First-principles data

gas-phase dissociation Co(CO)(NO)(PMe3)⁺ → Co(CO)(PMe3)⁺ + NO; ωB97M-V//ωB97X-D3(BJ) (remark: not checked against measurements; spin-contaminated); dissociation energy at 0 K 0.81 eV
acetylacetone (enol) adsorbed on bare amorphous Al2O3, 0.90 intact molecules per nm²; r2SCAN+rVV10 (remark: one small patch, and a learned potential made the glass; at best metastable, as a reacted form is lower in r2SCAN+rVV10); deformation energy of the surface 1.40 eV; deformation energy of the adsorbate 4.32 eV; interaction energy of the deformed adsorbate and surface -7.91 eV; nonlocal dispersion term of the adsorption energy -0.35 eV
Mo (Im-3m), Ni-O pair (Ni on Mo's site and interstitial O), 108-site supercell, 2.76 Å apart, sharing no host neighbours, O beside 5 Mo; DFT (r2SCAN); change in the relaxation volume on pairing 1.0 Å³; largest displacement of a host atom 0.33 Å; Bader charge of Ni -0.41 e; shortest Ni-Mo distance 2.54 Å; displacement of Ni off the lattice site 0.29 Å; Bader charge of O -1.24 e
AlN (P63mc) with Sn on 1.39% of the Al sites (6.7×10²⁰ cm⁻³), periodic array of neutral dopants, at the undoped r2SCAN lattice, no spin-orbit coupling; LAK on r2SCAN geometries (remark: not checked against measurements); theoretical mean energy of the majority-spin Sn s level in the gap (above the valence band edge) 3.83 eV; theoretical bottom of the majority-spin Sn s level in the gap (above the valence band edge) 3.75 eV; theoretical top of the majority-spin Sn s level in the gap (above the valence band edge) 3.85 eV; filling of the majority-spin Sn s level in the gap 100 %; share on Sn of the majority-spin Sn s level in the gap 32 %
S at the Σ3 (112)[1-10] symmetric tilt grain boundary (coherent twin) in bcc W, substituting for W, 1.36 solute atoms per nm²; PBEsol + Landauer transport (remark: the same calculation in r2SCAN missed its lab check on pure metals' clean boundaries; the functionals differ widely on the added resistance; may not be converged); specific resistance added to the clean boundary's 0.136 fΩ m²; specific resistance 1.10 fΩ m²; mean electron reflection probability 50.3 %; Landauer conductance per area 0.4578 ×10¹⁵ S/m²
β-Si3N4(0001) covered with OH (6.0 nm⁻²) and NH (6.0 nm⁻²), band of the Si-O stretch of O bonded to Hf and Si (mixed with the Hf-O stretch of O bonded to Hf and Si; one mode per cell) at the reacting site after the step O-H* + HfCl4 → O-HfCl3* + HCl, cell area 1.5 nm²; DFT (PBEsol) (remark: the product may have lower forms); mean length of the stretching bonds 1.644 Å
zinc blende ZnS with Cd on 8.33% of the cation sites, stress-free, one quasi-random Zn44Cd4S48 cell; r2SCAN+rVV10; mean Bader charge of Zn 0.97 e; mean Bader charge of Cd 0.92 e; mean Bader charge of S -0.96 e
anatase TiO2 (I41/amd), Mn on Ti's site, charge +1, spin 2, about Cs symmetry, nucleus: O with 1 Mn at 1.84 Å and 2 Ti at 1.95 to 1.99 Å, 1.84 Å from the atom with the most spin; PBEsol on HSE06 geometries (remark: a lower, rearranged state exists; a state with opposed spins is lower; the ground state is unsure; not a gapped ground state in this method); isotropic ¹⁷O hyperfine coupling a 0.98 MHz; axial ¹⁷O hyperfine coupling b (A∥ = a + 2b) 2.29 MHz; quadrupole coupling eQVzz/h of ¹⁷O -3.31 MHz; net spin on the atom (in its Voronoi cell) 0.055 electrons
monoclinic ZrO2 (P21/c), Sn on Zr's site, charge -1, spin 1/2, about C1 symmetry, nucleus: Zr with 7 O at 2.07 to 2.27 Å, 3.52 Å from the atom with the most spin; DD-PBE0 on HSE06 geometries (remark: this charge is never the stable one; the isotropic part lacks core polarization); axial ⁹¹Zr hyperfine coupling b (A∥ = a + 2b) 0.34 MHz
interfacial O vacancy in La-doped HfO2/SiO2 on Si(001), 1.0 Å into the amorphous HfO2 from interface 2, the first interface of SiO2 with HfO2, total charge +1, reaction: H in the O vacancy → the vacancy + H on a nearby anion; HISS (remark: one path at one site in one model; an end point may not be fully relaxed; may include a change elsewhere in the stack; not checked against measurements); reverse barrier 0.73 eV
aqueous species Sn(NH2OH)2(H2O)2²⁺, distorted seesaw, singlet, ligand bound by 2 O on N, protonated at amine N ×2; ligand, in any protonation state: hydroxylamine; B3LYP-D4/C-PCM with no outer waters; highest harmonic wavenumber 3822 cm-1
nitrogen on the oxygen site with added hydrogen near the interface of a-HfO2 on a-InGa3Zn2O8, 2.3 Å into the a-InGa3Zn2O8 from interface 1; hybrid DFT (HSE06) (remark: one site in one model); net spin moment (charge state +1) 1 μB; largest Hirshfeld spin of one atom, on N (charge state +1) 0.61 μB
GeO2 in the amorphous state, one H2O molecule, at the transition state in the bottleneck of one simulation cell, centered 2.72 Å from the nearest atom of the unperturbed glass, shortest contact H···O 1.99 Å; r2SCAN+rVV10 (remark: a learned potential made the glass; what the saddle joins is unconfirmed; one of the path's saddles is unconfirmed, so the barrier may be too low; a lower path may be missing); harmonic wavenumber of the guest with the glass held still (highest mode) 3860 cm-1; harmonic wavenumber of the guest with the glass held still (2nd highest mode) 3730 cm-1; harmonic wavenumber of the guest with the glass held still (3rd highest mode) 1620 cm-1; harmonic wavenumber of the guest with the glass held still (4th highest mode) 410 cm-1; harmonic wavenumber of the guest with the glass held still (5th highest mode) 260 cm-1; harmonic wavenumber of the guest with the glass held still (6th highest mode) 190 cm-1
amorphous Al2O3 on an amorphous InGaZn4O7 substrate, Al atom (bonded to 3 O at 1.72 to 1.82 Å and 1 N at 1.90 Å; bonded to the added N; 0.6 Å into the amorphous InGaZn4O7 from the interface) at an O vacancy with added N (charge -1; 0.9 Å into the amorphous InGaZn4O7 from the interface) in a stack; HSE06 ΔSCF (remark: atoms' shifts narrowly missed their lab check; one small model of the interface; the frozen core made Al's shifts 12% off in test molecules); core-level Al 2p binding-energy shift (relative to the same atom without the defect) -1.02 eV
HfO2 (Pca21), Ta_Hf-Al_Hf, charge-state-specific ground-state geometry; hybrid DFT (HSE06) (remark: the supercell may bias an open shell's anisotropy; not checked against measurements); transition level above the valence band top at a hydrostatic volume change of -1.5% (0/-1) 5.049 eV; transition level above the valence band top at a hydrostatic volume change of +1.5% (0/-1) 4.939 eV; transition level above the valence band top at +2% biaxial strain in the (001) plane (0/-1) 4.934 eV; transition level above the valence band top at -1% strain under uniaxial stress along [100] (0/-1) 4.961 eV; transition level above the valence band top at +1% strain under uniaxial stress along [100] (0/-1) 5.019 eV
low quartz (SiO2), Mg_Si-B_Si, charge-state-specific ground-state geometry; hybrid DFT (HSE06) (remark: the supercell may bias an open shell's anisotropy; not checked against measurements); lowest principal value of the elastic dipole (positive if it expands the crystal) (charge 0) -8.0 eV; middle principal value of the elastic dipole (positive if it expands the crystal) (charge 0) -0.4 eV; highest principal value of the elastic dipole (positive if it expands the crystal) (charge 0) 7.5 eV
vacant O site near the boundary between SiO2 and GaN(1-100), interface 1, depth 2.3 Å into a-SiO2, 2 silicon neighbors; hybrid DFT (HSE06) (remark: one site in one model; shallow levels aren't counted); stable charge with the Fermi level at the VBM of GaN 2 e; stable charge with the Fermi level at the CBM of GaN 0.00 e
reaction HfHCpN* → HfHN* + (Cp)* on Hf/N-terminated HfN(100); rev-vdW-DF2 (remark: this method missed its lab check; DFT didn't follow the whole path); activation barrier from the adsorbed reactant 1.53 eV
fcc Cu Σ5(310)[001] symmetric tilt grain boundary with substitutional Mn, 0.20 nm² of boundary per Mn atom, tensile test along the boundary normal at T = 0 K, in-plane lattice constants held fixed, 40-site bicrystal, shortest in-plane dimension 3.6 Å, boundary separation 12 Å, zero strain at the length of the solute-free bicrystal; DFT (r2SCAN) (remark: not fully relaxed); radius of the largest void, to the nearest nucleus (at 21% strain) 2.9 Å; largest lateral slip between neighbouring atoms (at 21% strain) 1.2 Å
ScAl (Pm-3m); PBEsol on rescaled r2SCAN geometries (remark: not checked against measurements); bulk ballistic conductance per area at 300 K (along [001]) 0.372 ×10¹⁵ S/m²
barium-doped ZrO2 in the polar Pca2_1 phase, Ba on 6.25% of cation sites with compensating V_O on 3.12% of O sites, (001) film with εxx = εyy = -2% in the film plane, one Zr30Ba2O62 SQS supercell, all polar units switched together via the tetragonal phase; r2SCAN+rVV10 (remark: not checked against measurements; the tetragonal structure is distorted; the reversed state isn't stable); barrier to reach the tetragonal phase 39.1 meV per formula unit
GaAs (F-43m) with Ca replacing 3.12% of the Ga atoms (6.9×10²⁰ cm⁻³), periodic dopants in the neutral charge state, lattice vectors of the r2SCAN-relaxed undoped host, spin-orbit effects omitted; TASK on r2SCAN geometries (remark: not checked against measurements); number of free holes per dopant 1
Si monovacancy near the interface between Si3N4 and Si(001), at a depth of 9.3 Å in the Si from interface 1, site bound to 4 Si, Fermi energy at the Si valence band edge, Si as reference state; hybrid DFT (HSE06) (remark: one site in one model; the defect moves or rebonds away from this site; the carrier is trapped on other atoms nearby; not checked against measurements); formation energy (charge -2) 5.73 eV
initially bare Al(111), then modified (added O: 3.6 per nm²), recoil ejection of AlO from the surface, kick along the outward normal to the group AlO as a whole with ligands that it shared with its neighbours, which has 6 Al-Al, 1 Al-O and 2 O-Al bonds to the surface and whose Al lies 0.61 Å below the highest atom, 0.83 nm² cell at 0 K; r2SCAN molecular dynamics (remark: this method missed its lab check on differences between elements' cohesive energies; the threshold for a recoil of one of its atoms alone could be quite different); threshold recoil energy 12.2 eV; ratio of the threshold recoil energy to the frozen-atom removal energy 1.54
oxidative addition reaction Ir(CH2CHCH2)(CO)3 + CH3OH → IrH(CH2CHCH2)(CH3O)(CO)3 in the gas phase; ωB97M-V//ωB97X-D3(BJ) (remark: this method missed its lab check on activation energies); activation enthalpy at 298 K (from separated reactants, singlet path) 189.9 kJ/mol
hexagonal wurtzite Al0.67Sc0.33N with a cation-site Si fraction of 8.33% and an anion-site C fraction of 8.33%, zero pressure, single Al28Sc16Si4C4N44 SQS realization, lowest switching path found with all atoms free to move independently, 48 f.u.; DFT (LDA) (remark: not checked against measurements); switching barrier 63.2 meV per formula unit
single adatom of Os on a one-layer-thick WSe2 sheet; DFT (PBEsol) (remark: the same calculation in r2SCAN+rVV10 missed its lab check on barriers; the adatom is metastable, as it's lower once it enters or rearranges the surface; assumes that the spin changes freely along the path); hopping diffusion barrier in the easiest direction 1.629 eV
InAl3As4 (P-43m), Zr on Al's site, an ordered alloy; DD-RSH-CAM; distance from the Zr atom to its nearest neighbour, As (charge +1) 2.59 Å; displacement of the Zr atom from the lattice site (charge +1) 0.02 Å; distance from the Zr atom to its nearest neighbour, As (charge -1) 2.63 Å; displacement of the Zr atom from the lattice site (charge -1) 0.05 Å
amorphous In-Ga-Zn-O (In:Ga:Zn = 3:1:1), Ga atom (bonded to 4 O; 3.63 Å from the defect) at an O vacancy (charge +2; the missing O was bonded to 1 In, 1 Ga and 1 Zn; nearest metals In at 2.1 Å, Ga at 2.1 Å, Zn at 2.4 Å, In at 3.2 Å and Ga at 3.3 Å); HSE06 on r2SCAN geometries (remark: such values missed their lab check; a learned potential made the glass); quadrupole coupling C_Q of ⁷¹Ga 17.4 MHz
Re_6/AlN(10-10) (clean surface), unreacted with the surface; DFT (PBEsol) (remark: the same calculation in r2SCAN+rVV10 missed its lab check; a larger cell may hold a lower, longer shape; the flat form isn't level); energy of the heaped or upright form less the flat-lying form 0.92 eV
Si-C scission of SiF3-C6H5 by OH⁻ in water, modelling a low-k film before or after plasma exposure, 1 M etchant, 3 more waters treated explicitly, associative channel; ωB97M-V/SMD//B3LYP-D4 (remark: this method missed its lab check); Gibbs energy barrier at 25 °C (largest rise from the reactants or any minimum reached first) 131.9 kJ/mol; log10 of the Eyring rate per bond in s⁻¹ (25 °C, 1 mol/L of etchant) -10.3; log10 of the second-order Eyring rate constant per bond in L mol⁻¹ s⁻¹ (25 °C, dilute limit) 1.3
Al(CH3)F2/NiAl(100) (Al-terminated); optB88-vdW//rev-vdW-DF2 (remark: the same calculation in rev-vdW-DF2 missed its lab check); adsorption energy (negative if bound) -2.59 eV; formation energy (against Al(s), CH4(g), HF(g) and H2(g)) -4.94 eV